First-principles data

diamond cubic Si in Fd-3m, #227, C–N defect pair (C_{i}–N_{i}), charge 0, spin 1/2, about Cs symmetry, nucleus: Si with 4 Si at 2.32 to 2.36 Å, 3.36 Å from the atom with the most spin, mean of 2 alike by DD-PBE0 on HSE06 geometries → spin density integrated over the atom's Voronoi cell 0.040 electrons
4H-SiC, B–vacancy defect pair (B_{C}–V_{C}), 4H polytype, charge 0, spin 1/2, on the quasi-cubic site of C and the quasi-cubic site of C, about C1 symmetry, nucleus: Si with 3 C at 1.85 to 1.91 Å, with the most spin by HSE06 → spin density integrated over the atom's Voronoi cell 0.207 electrons, l = 0 projected spin population in the atom's PAW sphere 0.020 electrons, p-orbital spin population in the atom's PAW sphere 0.069 electrons, d-orbital spin population in the atom's PAW sphere 0.007 electrons
m-HfO2, Au replacing Hf, charge +2, spin 1/2, about C1 symmetry, nucleus: Au with 6 O at 1.96 to 2.07 Å, part of the defect, 2.86 Å from the atom with the most spin by PBEsol on HSE06 geometries → spin density integrated over the atom's Voronoi cell -0.003 electrons